{"compound": "4H-SiC", "space_group": "P63mc", "system": "Sc on Si's site next to a vacancy of C, 4H polytype, charge -1, on the C site with 4 Si at 1.88 to 1.90 Å and the Si site with 4 C at 1.88 to 1.89 Å, atom: Sc with 4 C at 2.15 to 2.90 Å and 1 Si at 2.70 Å, part of the defect", "method": "PBEsol ΔSCF on r2SCAN geometries", "remark": "such values missed their lab check, which had only other elements; the ground state's spin is unsure", "Sc 2p core-level shift with respect to Sc_Si in the -1 charge state [eV]": 0.06}
{"compound": "cubic scandia", "system": "F_O–V_Sc pair, charge -2, on the Sc site with 6 O at 2.12 Å, atom: Sc with 5 O at 1.97 to 2.18 Å and 1 F at 2.24 Å, 2.2 Å from the defect", "method": "r2SCAN ΔSCF", "remark": "such values missed their lab check, which had only other elements", "Sc 2p BE shift referenced to the same crystallographic site in the pristine host [eV]": -0.45, "Sc 2p core-level shift with respect to the site-averaged pristine bulk value [eV]": -0.47, "initial-state Sc 2p binding-energy shift with respect to the corresponding site in the pristine crystal [eV]": -0.48, "final-state term of the Sc 2p CLS (referenced to the equivalent site in the defect-free bulk) [eV]": 0.03}
{"compound": "wurtzite aluminum nitride", "space_group": "P6₃mc, hexagonal", "system": "S_N–Sc_Al pair, charge +1, atom: Sc with 4 N at 2.02 to 2.38 Å and 1 S at 2.42 Å, part of the defect", "method": "HSE06 ΔSCF on r2SCAN geometries", "remark": "such values missed their lab check, which had only other elements", "Sc 2p core-level shift with respect to Sc_Al in the 0 charge state [eV]": 0.36}